{"formula": "L12 CrPt3", "sg": "Pm-3m", "xc": "PBE+D3", "formation energy per atom [eV atom⁻¹]": -0.2}